According to r²SCAN, cubic CoZrH₆ (space group F-43m) has a density of 4.33 g/cm³, an energy relative to the most stable decomposition products of 20 meV atom⁻¹, a cohesive energy Ec of 3.31 eV/atom and a Fermi-level density of states of 0.17 per eV per atom.
At the r²SCAN level, orthorhombic AgSrH (space group Cmcm) shows a density of 5.14 g/cm³, an energy relative to the most stable decomposition products of 109 meV atom⁻¹, a cohesive energy Ec of 2.70 eV/atom and a Fermi-level density of states of 0.22 per eV per atom.
According to r²SCAN, cubic YOF (space group F-43m) has a density of 5.28 g/cm³, an energy relative to the most stable decomposition products of 47 meV atom⁻¹ and a cohesive energy Ec of 6.78 eV/atom. Experiment gives YOF (rhombohedral, R-3m) a density of 5.23 g/cm³ (powder, X-ray density, X-ray diffraction).
According to r2SCAN+rVV10, triclinic PbTlTe₂Cl₂ (space group P-1) has a density of 6.73 g/cm³, an energy relative to the most stable decomposition products of 47 meV atom⁻¹, a cohesive energy Ec of 2.99 eV/atom and a Fermi-level density of states of 0.14 per eV per atom.
At the PBE level, Na2LiSb (space group P63/mmc) shows a density of 2.77 g/cm³, an energy relative to the most stable decomposition products of 2 meV atom⁻¹ and a cohesive energy Ec of 2.13 eV/atom.
At the r2SCAN+rVV10 level, rhombohedral Al₂CaAs₂ (space group R-3m) shows a density of 3.51 g/cm³, an energy relative to the most stable decomposition products of 34 meV atom⁻¹ and a cohesive energy Ec of 3.98 eV/atom.
According to r²SCAN, trigonal LaLi₂NaAs₂ (space group P-3m1) has a density of 4.38 g/cm³, an energy relative to the most stable decomposition products of -14 meV atom⁻¹ and a cohesive energy Ec of 3.44 eV/atom.
At the r²SCAN level, orthorhombic BiCs₂H (space group Pnma) shows a density of 4.43 g/cm³ and an energy relative to the most stable decomposition products of 13 meV atom⁻¹.
According to r²SCAN, orthorhombic Al₉Os₃Th₂ (space group Cmcm) has a density of 8.75 g/cm³, an energy relative to the most stable decomposition products of 15 meV atom⁻¹, a cohesive energy Ec of 5.50 eV/atom and a Fermi-level density of states of 0.36 per eV per atom.
At the r²SCAN level, trigonal CuPt₂Ir₄Li (space group P3m1) shows a density of 18.28 g/cm³, an energy relative to the most stable decomposition products of 80 meV atom⁻¹, a cohesive energy Ec of 5.81 eV/atom and a Fermi-level density of states of 0.77 per eV per atom.
According to r²SCAN, tetragonal Ni₂ScB₂C (space group I4/mmm) has a density of 5.43 g/cm³, an energy relative to the most stable decomposition products of -13 meV atom⁻¹, a cohesive energy Ec of 6.09 eV/atom and a Fermi-level density of states of 0.54 per eV per atom.
According to r²SCAN, monoclinic MoHg₂O₄ (space group P2/c) has a density of 6.88 g/cm³ and a cohesive energy Ec of 3.91 eV/atom.
According to r²SCAN, monoclinic RuBiTe (space group P2₁/c) has a density of 10.26 g/cm³, an energy relative to the most stable decomposition products of -20 meV atom⁻¹ and a cohesive energy Ec of 3.84 eV/atom.
According to PBEsol, tetragonal SnZr₂Sb₃ (space group P-4m2) has a density of 7.87 g/cm³ and a Fermi-level density of states of 0.34 per eV per atom.
At the LDA level, hexagonal Ni₃SrGe₂ (space group P6₃/mmc) shows a density of 7.20 g/cm³ and a Fermi-level density of states of 0.45 per eV per atom.
According to r²SCAN, hexagonal Pd₂Ge (space group P-62m) has a density of 10.50 g/cm³, an energy relative to the most stable decomposition products of -65 meV atom⁻¹, a cohesive energy Ec of 4.55 eV/atom and a Fermi-level density of states of 0.21 per eV per atom. When it is measured, the density is 10.69 g/cm³ (Fe2P type, X-ray density).